[HSE06] Al3Sc6InGa2N12 in P-1 (remark: doubtful: it includes the strain energy of another functional's geometry): ΔE_mix vs. P2/m AlSc₂InN₄ and P2/m AlSc₂GaN₄ = 6.830 meV per atom